First-principles data

Crystal; Space group; Method; Cell volume per atom [Å3/atom]
monoclinic AuCu3Pt; C2/c; r²SCAN; 13.5